Task: estimate the HSE06 on r²SCAN+rVV10 geometries result for Zn and Ta co-doped wurtzite GaN (4.17% and 2.08% of cation sites, respectively) (stress-free, one quasi-random Ga45Zn2TaN48 cell, lowest unconstrained path found for polarization reversal in 48 formula units) (remark: not checked against measurements).
Answer: switching barrier Eb 106.5 meV per formula unit

Task: estimate the scalar-relativistic LDA result for a neutral I atom interacting with a neutral Ir atom in vacuum (lowest electronic state found, head-on collision, by centre-of-mass energy) (remark: not checked against measurements).
Answer: r_min at 300 eV 1.014 Å, r_min at 1000 eV 0.762 Å and r_min at 3000 eV 0.562 Å

Q: What does rev-vdW-DF2 give for AlBr₃(a) → AlBr₂(a) + Br(a) on Al₃Sc(111)-Al/Sc?
A: The transition-state Al–Br bond length for the bond being broken is 3.43 Å, the absolute value of the transition-state imaginary frequency, frozen slab is 21 cm⁻¹, the net Bader charge of the adsorbate at the transition state is -1.29 e and the ΔE_ZPE‡ for the forward reaction is -0.01 eV.

Q: What does DD-PBE0 on HSE06 geometries give for a pair made of a H interstitial and a Cl-for-C substitution in 4H-CSi (4H polytype, charge +1, spin 1/2, on the quasi-cubic site of C, about C1 symmetry, nucleus: C with 4 Si at 1.86 to 1.89 Å, 4.36 Å from the atom with the most spin)?
A: The isotropic HFCC for ¹³C is 45.6 MHz, the ¹³C anisotropic hyperfine parameter b (A∥ = a + 2b) is 0.97 MHz and the Voronoi atomic spin population ρ is 0.016 electrons.

Q: What does HISS give for near-interface oxygen vacancy in a-SiO₂/a-InGaZnO₄, structural model 2 (0.4 Å into the amorphous SiO2 from interface 1, at a site bonded to 2 In + 1 Si, Fermi level at the VBM of amorphous InGaZnO4, against O2 molecules) (remark: one site in one model; includes a wider rearrangement of the stack; not checked against measurements)?
A: The defect formation energy in charge state +2 is -0.14 eV, the defect formation energy in charge state +1 is 2.12 eV and the defect formation energy in charge state 0 is 4.08 eV.

Task: estimate the r²SCAN ΔSCF on r²SCAN+rVV10 geometries result for an O atom (bonded to H and C, and to Ti of the surface) of intact adsorbed hexafluoroacetylacetone (enol) on bare C54-TiSi2(001) (coverage 0.64 per nm²) (remark: not checked against measurements; the thin slab distorts; the surface is metastable, as it has a lower form).
Answer: core-level O 1s binding-energy shift (relative to O bonded to H and C in gaseous Hhfac, after adding the adsorbate-free surface's work function) -2.43 eV, initial-state part of the O 1s shift (relative to O bonded to H and C in gaseous Hhfac, after adding the adsorbate-free surface's work function) -0.14 eV and final-state (screening) part of the O 1s shift (relative to O bonded to H and C in gaseous Hhfac, after adding the adsorbate-free surface's work function) -2.29 eV

Task: estimate the r²SCAN result for an In atom (neighbours O at 2.11, 2.14, 2.19, 2.20, 2.21 and 2.38 Å; nearest metal Zn at 2.97 Å; 5.03 Å from the defect) at an O vacancy (charge +1; the missing O was bonded to 2 In and 2 Ga; nearest metals In at 2.1 Å, Ga at 2.3 Å, In at 2.3 Å, Ga at 2.4 Å and In at 3.0 Å) in amorphous In-Ga-Zn oxide (In:Ga:Zn = 3:2:1) (remark: not checked against measurements; a learned potential made the glass; it may ionize in a larger cell; this method's Ga and In couplings were 30 to 70% too small in two measured radicals; the isotropic part lacks core polarization; this form is never the stable one in HSE06).
Answer: ¹¹⁵In hyperfine tensor average (Axx + Ayy + Azz)/3 227 MHz, principal hyperfine parameter Aii of ¹¹⁵In (smallest in magnitude) 226 MHz, principal ¹¹⁵In hyperfine coupling constant of intermediate magnitude 227 MHz and ¹¹⁵In hyperfine coupling tensor principal component (largest in magnitude) 229 MHz

Task: estimate the LDA on PBEsol geometries result for randomly placed interstitial O atoms in Al3Ti (I4/mmm) (D022 structure, 12.0 per 100 lattice sites).
Answer: N(EF) 0.48 states/(eV atom)

Task: estimate the r²SCAN+rVV10 result for Ru_5 cluster on TiN(111) with NH at 100% of the next-layer N sites (unreacted with the surface) (remark: this method missed its lab check; a much lower form may have been missed; rests on an intact structure that is metastable against reacting with the surface; an idealized termination).
Answer: energy of the heaped or upright form less the flat-lying form -4.00 eV

Task: estimate the harmonic transition-state theory on RPBE//rev-vdW-DF2 result for the reaction Ru(cyclo[CH2CHCHCHCHCH])(C6H6)* → Ru(C6H6)* + cyclo[CH2CHCHCHCHCH]* on Ru(10-11).
Answer: base-10 logarithm of the forward reaction rate constant in s⁻¹ at 200 °C 9.4, base-10 logarithm of the forward reaction rate constant in s⁻¹ at 300 °C 10.1, base-10 logarithm of the forward reaction rate constant in s⁻¹ at 400 °C 10.5 and 300 °C reverse rate constant per site at unit coverages, log10(k/s⁻¹) 9.2

Task: estimate the HSE result for an Os-for-Si substitution in alpha-quartz O₂Si (net spin 1 μB at charge +1 and 0 μB at charge 0) (remark: the spin is unsure).
Answer: (+/0) level relative to the valence band maximum 3.15 eV and (+/0) level's depth below the conduction band minimum 4.67 eV

Task: estimate the r²SCAN result for an In atom (bonded to 6 O; 3.71 Å from the defect) at interstitial H (charge +1; as a hydroxyl; nearest metals In at 2.5 Å, In at 2.7 Å, Ga at 2.7 Å, Ga at 2.9 Å and In at 3.1 Å) in amorphous form of InGaZnO₄ (remark: such values missed their lab check, which had only other elements; a learned potential made the glass).
Answer: ¹¹⁵In NQCC (C_Q) 216 MHz and EFG tensor asymmetry 0.84

Q: What does r²SCAN (VASP) give for Y on Ga's site at the coherent twin boundary on (111) in GaP (F-43m) (a rotation twin, charge 0)?
A: The Bader charge on Y at the site closest to the fault plane is 1.8 e, the minimum Y–P separation for the site nearest the fault plane is 2.636 Å, the off-site shift Δr(Y) at the site closest to the fault is 0.03 Å, the net atomic charge of Y from Bader analysis, far from the fault is 1.8 e, the smallest yttrium–phosphorus separation well away from the fault is 2.636 Å and the off-center displacement of Y far from the fault is 0.02 Å.

Q: What does LDA on r²SCAN+rVV10 geometries give for a ferroelectric o-phase (Pca21) ZrO₂ (111) layer between two grounded Ti (0001) contacts (6 cation planes thick, hcp Ti strained to fit the film, single domain, polarization counted from cubic fluorite) (remark: not checked against measurements; the electrode is strained by up to 7.4%; an electrode reconstructed; an interface reacted)?
A: The out-of-plane electric field Ez inside the film (negative if antiparallel to P) is 0.5 MV/cm.

Q: What does r²SCAN+rVV10 give for HfCp(NMe2)3 adsorbed on hydroxylated wurtzite ZnO(10-10), with 3.0 terminal OH, 3.0 bridging OH and 3.0 H2O per nm² (coverage 0.75 per nm², reacted: HfC11H24N3 (with H from the surface, on O)) (remark: not checked against measurements; other products may be lower)?
A: The adsorption energy with surface reaction, referenced to the gas-phase molecule (exothermic negative) is -1.50 eV.

Task: estimate the r²SCAN on r²SCAN+rVV10 geometries result for the reaction Al-O + H2O → Al-OH + H-O of one molecule with one Al-O bond in amorphous Zr₂Al₂O₇ network (at one 1.82 Å bond picked as typical, with the attacked Al bonded to 5 O, and the leaving O to 1 Al and 2 Zr at angles of 108° and 136° to the bond) (remark: not checked against measurements; a learned potential made the glass; other bonds change too; the search is unsure in glasses with a metal).
Answer: energy of the pre-reaction complex relative to the gas-phase molecule and the bare glass 1.34 eV

Task: estimate the rev-vdW-DF2 result for SiClF3 adsorbed on Co/Si-terminated CoSi(100) (remark: this method missed its lab check).
Answer: E_ads (negative if bound) -0.41 eV and ΔEf [HF(g)/SiH₄(g)/HCl(g)/H₂(g) reference] -5.05 eV

Task: estimate the HSE06 ΔSCF on r²SCAN+rVV10 geometries result for a surface O atom (bonded to O and 2 Al; 2.3 Å below the adsorbate-free surface's top heavy atom) beside reacted F2 (split into 2 × F (on Al)) on amorphous Al₂O₃ surface at a coverage of 7.2 OH per nm² (coverage 0.90 per nm²) (remark: its lab check passed, but had no case like this; one small patch, and a learned potential made the glass; the surface is metastable, as it has a lower form; other products may be lower; less sure, as electrons probably drifted into a level that the hole pulls down).
Answer: binding energy Eb of the oxygen 1s level with respect to the vacuum level of the surface without adsorbates (calibrated to one measured line) 538.81 eV and XPS chemical shift of O 1s from the substrate component 2.81 eV

Task: estimate the PBE0-D3(BJ)//ωB97X-D3(BJ) result for the gas-phase dissociative electron attachment e⁻ + ZrOBr → ZrO⁻ + Br (remark: not checked against measurements).
Answer: minimum energy thermochemically required for the reaction at 0 K 3.12 eV

Q: What does DFT-LDA give for a (110) superlattice of perovskite SrTiO3 and CaHfO3 (1 and 1 cation planes in turn, stress-free, space group Ccc2, pseudocubic axes a ≤ b) (remark: not checked against measurements; omits the quantum motion that keeps real SrTiO3 non-polar)?
A: The mean Ti polar displacement ⟨ua⟩ is 0.000 Å, the mean Ti polar displacement ⟨ub⟩ is 0.000 Å and the average polar shift of Ti in the c direction is 0.213 Å.

Task: estimate the ωB97X-D3(BJ) result for the transition state for the gas-phase ligand-exchange reaction PtF₆ + AlCl₃ → PtClF₅ + AlCl₂F (triplet path).
Answer: absolute value of the imaginary frequency 154 cm⁻¹, r_F–Al (extra reactant–reactant bond) 1.78 Å, F–Al Mayer BO (additional inter-reactant bond) 0.72, sum of Hirshfeld charges on the atoms of the first reactant -0.27 e and net spin population (α − β) on the first reactant moiety 0.80

Q: What does r²SCAN+rVV10 give for a surface Si atom (bonded to 3 Si, and to N of the adsorbate; 0.2 Å below the adsorbate-free surface's top heavy atom) beside intact adsorbed SiMe3(NHSiMe3) on clean Si(100)-p(2×2) surface with asymmetric dimers (coverage 0.85 per nm²) (remark: at best metastable, as a reacted form is lower)?
A: The length of the shortest silicon–silicon bond is 2.38 Å, the longest Si–Si bond length is 2.41 Å and the surface–adsorbate Si–N bond length is 1.98 Å.

Q: What does PBE0-D3(BJ) give for the gas-phase reaction Ru(CO)4(thf) → Ru(CO)4 + THF (thf: tetrahydrofuran)?
A: The d(Ru-O) to the leaving ligand in the reactant is 2.191 Å, the total bond order to the leaving ligand (Wiberg-Mayer analysis) is 0.22, the relaxed bond force constant k_relaxed for the bond that dissociates is 119 N/m, the sum of Bader atomic charges over the leaving ligand in the reactant is 0.09 e and the vertical electronic dissociation energy (unrelaxed fragments) is 133 kJ mol⁻¹.

Q: What does DFT-LDA give for antipolar orthorhombic (Pbca) Hf0.5Zr0.5O2 with Al on 6.25% of the cation sites and compensating vacancies on 1.56% of the O sites (clamped to the polar phase's (111) plane at -3% biaxial strain, in its own lowest orientation, one quasi-random Hf15Zr15Al2O63 cell) (remark: not checked against measurements)?
A: The computed E_gap (counting any defect levels) is 3.5 eV.